Computed values

r2SCAN+rVV10 gives the reaction MoO2(acac)2 → MoO(acac)2* + O* (MoO2(acac)2 = bis(acetylacetonato)dioxomolybdenum) on bare Ru(0001) (1.57 nm² cell) (remark: an unconfirmed saddle) a Mo–O separation at the saddle point for the bond that breaks of 2.66 Å and a lower limit of the transition-state imaginary frequency of 50 cm⁻¹.

r2SCAN+rVV10 gives the reaction MoOCl4 → MoOCl3* + Cl* on hydroxylated monoclinic HfO2(-111), with 2.3 terminal OH and 2.3 bridging OH per nm² (1.31 nm² cell) (remark: other bonds change too) a Mo–O separation at the saddle point for the bond that forms of 1.85 Å, a Cl–Hf separation at the saddle point for the bond that forms of 2.52 Å, a Mo–Cl separation at the saddle point for the bond that breaks of 2.90 Å and a lower limit of the transition-state imaginary frequency of 50 cm⁻¹.

r2SCAN+rVV10 predicts that the reaction MoO2Cl2 → MoOCl* + O* + Cl* (in which further bonds part too) on W-terminated WC(0001), bare (0.88 nm² supercell) (remark: a structure isn't fully relaxed; other bonds change too) has a Mo–O separation at the saddle point for the bond that breaks of 2.92 Å and a lower limit of the transition-state imaginary frequency of 80 cm⁻¹.